Calculated properties

1. CaCu3Ir4O12 in Im-3, Cu-site Fe (FeCu), 1 in 6: r2SCAN meta-GGA unit cell dimension a 7.462 Å, average distance from the impurity site to the 4 nearest atoms 1.887 Å, change in cell volume per atom 0.673 %
2. Hf3Zr3IrSb2 in P31m, neutral Hf vacancy, 27-atom cell: HSE06 hybrid DFT density of electronic states g(E) within roughly 0.4 eV on either side of the Fermi level 0.556 states/eV per atom
3. WMo2Ge6 in Immm, (010) facet, 8.2 Å film: r2SCAN meta-GGA computed band gap Eg 0.00 eV
4. WFe2Al in P4/mmm, (110) surface, 8.1 Å film: DFT (PBEsol) E_surf 2.71 J/m^2
5. RbAgF2 in R-3m, (10-10) surface, 11.8 Å film: HSE06 hybrid DFT (remark: doubtful: it includes the strain energy of another functional's geometry) E_surf 0.35 J/m^2
6. ZrNb3V8 in P3m1: HSE06 hybrid DFT density of electronic states g(E) within roughly 0.4 eV on either side of the Fermi level 0.877 states/eV per atom
7. Sc2CoAl3 in P63/mmc, (10-10) surface, 4.5 Å film: HSE06 hybrid DFT computed band gap Eg 0.00 eV
8. Ti2VSn2S10 in C2/m, ultrathin sheet, 1 layer: r2SCAN meta-GGA (remark: doubtful: it includes the strain energy of another functional's geometry) ΔEf -0.97 eV/atom